Within DLPNO-CCSD(T)/CBS//B3LYP-D4 plus ωB97M-V/SMD solvation, the aqueous oxidation of the Si-H bond of SiF3-H by H2O2 (3 further explicit waters, etchant at 1 mol/L, multistep oxidation) (remark: this method missed its lab check; the change with temperature is unreliable) is found to have a log₁₀(k_TST/s⁻¹) per bond (80 °C, [etchant] = 1 M) of -0.3.

Within rev-vdW-DF2, CH3I on Ru(0001) (remark: this method missed its lab check on binding energies) is found to have an adsorption free energy in the harmonic approximation at 200 °C and 10 Pa of -0.18 eV, an adsorption free energy in the harmonic approximation at 300 °C and 10 Pa of 0.04 eV and an adsorption free energy in the harmonic approximation at 400 °C and 10 Pa of 0.26 eV.